Simulation summary

[r²SCAN+D3(BJ)] Ti3S5Se (P3m1), on the lattice of Mo3S5Se (remark: doubtful: the gap is so narrow that the bands may be crossed or inverted): calculated direct gap E_g,dir = 0.459 eV
[LDA] ZrTiSn2S8 (C2/m) (remark: doubtful: it includes the strain energy of another functional's geometry): ΔE_f = -0.95 eV atom⁻¹
[HSE06] LiSeAsS (Cm): calculated band gap = 0.90 eV
[r2SCAN] Ti4InPbN2 (P-6m2): volume per atom = 14.9 A^3/atom
[HSE06] SrAg2GeS3Se (P21): calculated band gap = 1.34 eV
[PBEsol+U] V2MoO8 (Cmm2): harmonic mean of the directional hole effective masses = 1.867 mₑ
[PBEsol+DMFT] Cr5Ir (P4/mmm), +3% biaxial strain in the (001) plane, other dimensions held: largest local d moment surviving at long times in the paramagnet = 0.574 μB, largest instantaneous d-shell moment m_inst = 2.103 μB, effective mass enhancement = 1.405
[r2SCAN] Sn3SiC (Cm): D_calc = 5.620 g/cm3, mean nearest-neighbour (NN) spacing = 2.308 Å, cell length a = 13.28 Å, lattice constant b = 4.022 Å, c-axis lattice parameter = 9.980 Å, lattice angle β of the conventional cell = 118.5 deg
[LDA] CuAuAl2Te4 (I-4), at 2 GPa: calculated band gap = 0.75 eV
[r²SCAN+D3(BJ)] SeOH2 (Pca21): calculated direct gap E_g,dir = 2.616 eV
[PBEsol] FeCoPtNi (P2/m), +2% (100) biaxial strain, out-of-plane dimension fixed: mean nearest-neighbour (NN) spacing = 2.557 Å, shortest center-to-vertex distance in the Co coordination polyhedron = 2.557 Å, maximum distance from Co to its first-shell neighbors = 2.686 Å
[r2SCAN] FeAgO4 (I-4), (100) in-plane biaxial strain of -0.8%: volume per atom = 13.8 A^3/atom
[r2SCAN] Ca2N2Br (C2/c), (010) in-plane biaxial strain of -0.5%: E_strain = 0.366 meV atom⁻¹, average in-plane stress (tensile positive) = -0.531 GPa
[HSE06] Be2HgZnSeTe3 (Pmm2): calculated direct gap E_g,dir = 1.989 eV
[r²SCAN+D3(BJ)] ZrV3S5Te3 (P3m1): ΔE_f = -0.90 eV atom⁻¹
[SevenNet-l3i5+D3(BJ) (machine-learned potential)] pyrite-type SiO2: ΔE_f = -2.37 eV atom⁻¹ [measured: SiO2 (alpha quartz, P3121): formation enthalpy = -910.94 kJ/mol]
[r2SCAN] FeRh2In (P4/mmm), spins up-up-down: electronic density of states near the Fermi level (within about 0.4 eV) = 0.567 states/eV per atom, DOS spin polarization near E_F = -25.57 %, max. atomic spin moment m_s = 3.476 μB, relative energy ΔE (FM start = 0) = 4.216 meV per Fe atom
[EAM (force field)] FePd4Ni4 (I4/mmm), (110) in-plane biaxial strain of +3%: volume per atom = 13.1 A^3/atom
[LDA] TiFe4In (F-43m) (remark: doubtful): elastic constant C44 = 102.0 GPa, max. atomic spin moment m_s = 1.544 μB, spin-orbit-induced magnetic anisotropy energy (positive for an easy axis) = 0.000 meV atom⁻¹, K_u = 0.000 MJ/m³, orbital magnetic moment of the most magnetic element = 0.042 μB, VRH Poisson's ratio = 0.303
[SevenNet-l3i5 (machine-learned potential)] MoCo2Ni (I-4m2): ΔE_f = -0.12 eV atom⁻¹
[PBEsol] ZrS2 (P21/m), on the lattice of CmS2: calculated band gap = 0.00 eV [measured: unstrained ZrS2 (P-3m1): band gap = 1.7 eV]
[N12] BaCuO2 (Cmmm): volume per atom = 15.0 A^3/atom
[r2SCAN] MnSi (P213), cell parameters taken from WSi: mean nearest-neighbour (NN) spacing = 2.467 Å, average distance from the Mn site to its 13 nearest neighbors = 2.782 Å
[HSE06+D3(BJ)] C2H4As4 (Cc): calculated band gap = 2.12 eV